r2SCAN+rVV10 run on one In atom on free-standing pristine monolayer 1H-WSe2, where it lands (remark: the spin state depends on the k-mesh) finished: local magnetic moment on the In atom from Hirshfeld partitioning = 0.02 μB, total spin moment of the cell = 1 μB
r2SCAN+rVV10 run on AlMe3 adsorbed on chlorinated monoclinic HfO2(-111), with 2.3 terminal Cl and 6.9 bridging Cl per nm², not dissociated, surface concentration 0.76E14 cm-2 (remark: not checked against measurements; counts from the monomer, though the vapour can be largely dimers) finished: adsorption energy, negative when adsorption is favourable = -0.60 eV
DFT (PBEsol) run on TiO2 in the rutile structure with Sc on 2 of the Ti sites and 1 O site left vacant in 8 formula units, (110) film, biaxial strain η = +2%, minimum-energy configuration among those sampled, Cm space group, ideal rutile coordinates with a ≤ b, single domain, strain-clamped, at 0 K (remark: the same calculation in r2SCAN+rVV10 missed its lab check; functionals disagree on whether it's polar; for one orientation of the dopants; the cell is polar, so this may be a frozen ferroelectric's response; r2SCAN+rVV10 missed a lab check of how strain shifts anatase's soft mode; undoped rutile TiO2 comes out much too soft) finished: field-induced polarization perpendicular to the film at 1 MV/cm, for the softer field polarity = 2.15 μC/cm², out-of-plane energy storage density at 1 MV/cm (softer polarity) = 1.10 J/cm³
DFT (PBEsol) run on Al-doped m-ZrO2 (P21/c), 18.8 cat% Al, with 4.69% compensating O vacancies, unstressed, disorder represented by a single Zr26Al6O61 quasirandom cell finished: average low-frequency dielectric constant at constant strain = 20.3, lowest eigenvalue of the clamped static dielectric tensor = 18.1, intermediate principal value of the clamped static dielectric tensor = 20.6, highest principal static relative permittivity at constant strain = 22.2
LDA + Kubo-Greenwood on PBEsol geometries run on Mo [#229], random distribution of interstitial nitrogen, 6.0 defects per 100 lattice sites, static lattice, directionally averaged (remark: not checked against measurements) finished: residual electrical resistivity = 34.2 μΩ-cm, residual resistivity per unit defect concentration = 5.7 μΩ cm per % of sites
CCSD(T)//ωB97X-D3(BJ) run on gas-phase C2H5Br fragmenting into CH2BrCH2 and atomic hydrogen, parent molecule: bromoethane (remark: not checked against measurements) finished: bond dissociation energy at 0 K = 4.23 eV
HSE06 (partly with r2SCAN force constants) + T-matrix and Boltzmann transport run on alpha-Ga2O3 [#167], interstitial Fe, q = +2, S = 4/2, without phonon–carrier scattering, n_def = 1×10²⁰ cm⁻³ (remark: the same calculation in r2SCAN missed its lab check on dopants that give free carriers; the defect's scattering is probably a little low; leaves out scattering by the defect's spin or reorientation) finished: average phonon-defect scattering rate at 1.5 THz due to force-constant changes only = 7.5 ns⁻¹, average phonon-defect scattering rate at 2 THz due to force-constant changes only = 29 ns⁻¹, average phonon-defect scattering rate at 3 THz due to force-constant changes only = 170 ns⁻¹, average phonon-defect scattering rate at 4 THz due to force-constant changes only = 160 ns⁻¹, average phonon-defect scattering rate at 6 THz due to force-constant changes only = 130 ns⁻¹, average phonon-defect scattering rate at 8 THz due to force-constant changes only = 220 ns⁻¹
PBEsol (partly with r2SCAN force constants) + T-matrix and Boltzmann transport run on diamond-cubic Ge [Fd-3m], interstitial H, charge -1, no free-carrier scattering, 1e20 defects/cm³ (remark: the same calculation in r2SCAN missed its lab check on dopants that give free carriers; from a small supercell, whose images affect the defect strongly; the host's gap nearly or wholly closes in this functional; sensitive to a small gap between the defect's levels) finished: mode-averaged phonon-defect scattering rate at ν = 0.5 THz = 0.025 ns⁻¹, mode-averaged phonon-defect scattering rate at ν = 1 THz = 0.56 ns⁻¹, mode-averaged phonon-defect scattering rate at ν = 1.5 THz = 15 ns⁻¹, mode-averaged phonon-defect scattering rate at ν = 2 THz = 50 ns⁻¹, mode-averaged phonon-defect scattering rate at ν = 3 THz = 30 ns⁻¹, mode-averaged phonon-defect scattering rate at ν = 4 THz = 36 ns⁻¹
binary-encounter-Bethe (BEB) theory on Hartree-Fock orbitals with an ωB97M-V threshold run on gaseous Ir(N2), name: (dinitrogen)iridium (remark: not checked against measurements; Hartree-Fock's electronic state may differ from DFT's) finished: peak value of the total electron ionisation cross-section Q_ion = 9.03 Å², incident electron energy at maximum ionization cross section = 75 eV
ωB97M-V//ωB97X-D3(BJ) run on gas-phase dissociative electron attachment e⁻ + Zr(NH2)3(NMe2) → Zr(NH2)2(NMe2) + NH2⁻ (remark: not checked against measurements) finished: thermodynamic threshold (T = 0 K) = 3.59 eV
transition-state theory with Eckart tunneling on ωB97M-V//ωB97X-D3(BJ) run on the gas-phase silylation SiCl4 + SiH4 → SiH3SiCl3 + HCl (remark: not checked against measurements) finished: log₁₀ reaction probability per collision (100 °C, high-pressure limit) = -41.5, log₁₀ reaction probability per collision (200 °C, high-pressure limit) = -33.4, log₁₀ reaction probability per collision (300 °C, high-pressure limit) = -28.1, log₁₀ reaction probability per collision (400 °C, high-pressure limit) = -24.3
DFT (r2SCAN) run on 3C-SiC [#216], interstitial Au (Au_i) diffusion, path: the lowest for long-range travel, charge +1 (remark: not checked against measurements) finished: diffusion energy barrier = 1.74 eV, migration volume (positive if pressure raises the barrier) = 2.1 Å3, rate of change of the diffusion barrier with equibiaxial tensile strain in the (001) plane, lowest value over orientations = -66 meV/%, maximum ∂E_m/∂ε_biax over orientations, (001) plane, tensile strain positive = -27 meV/%, min. dE_m/dε over orientations (uniaxial stress ∥ [110], tensile ε > 0) = -161 meV/%, maximum strain derivative of the migration barrier over orientations, uniaxial stress along [110] (tensile strain positive) = 91 meV/%
r2SCAN + a Boltzmann size-effect model run on Heusler InAg2Li [#225], (111) surface orientation, [10-1] transport direction, no grain boundaries, purely diffuse surface scattering (remark: not checked against measurements; its bulk resistivity comes from a calculation that missed its lab check) finished: thin-film resistivity at 295 K and 5 nm thickness = 17.0 μΩ-cm, thin-film resistivity at 295 K and 10 nm thickness = 12.2 μΩ-cm, thin-film resistivity at 295 K and 20 nm thickness = 9.62 μΩ-cm
PBEsol ΔSCF on r2SCAN+rVV10 geometries run on adsorbate-free Ru(0001), surface Ru atom (bonded to 9 Ru, and to N and Si of the adsorbate; level with the adsorbate-free surface's top heavy atom) beside reacted SiH3(NEt2) (split into C4H10NSi (on Ru) and 3 × H (on Ru)), coverage 0.99 × 10¹⁴ cm⁻² (remark: its lab check passed, but had no case like this; other products may be lower) finished: E_B(Ru 3d5/2) (E_F = 0, calibrated to one experimental line) = 279.87 eV, Ru 3d5/2 relative binding energy (substrate line set to zero) = -0.12 eV
DD-RSH-CAM run on wurtzite BeO [P63mc], Ru on Be's site finished: shortest Ru–O separation, defect charge -3 = 2.01 Å, Δr(Ru) from the lattice site, q = -3 = 0.28 Å, shortest Ru–O separation, defect charge -4 = 1.95 Å, Δr(Ru) from the lattice site, q = -4 = 0.56 Å
TASK on r2SCAN geometries run on crystalline InGaZnO4 (R3m) at a substitutional S doping level of 3.1×10²¹/cm³ (O-site fraction 6.25%), crystal with Ga and Zn in separate layers, periodic array of neutral dopants, site beside 1 Ga and 3 Zn, at the undoped r2SCAN lattice, site symmetry 3m, no spin-orbit coupling (remark: not checked against measurements; another form is close in energy, and other methods may prefer it) finished: energy shift upon doping of the lowest component of the split valence band maximum = -0.546 eV, spectral weight of the lowest VBM-derived level = 15 %, energy of the second-lowest VBM-derived level in the doped crystal relative to the undoped VBM = 0.364 eV, spectral weight of the second-lowest sublevel of the split valence band edge = 64 %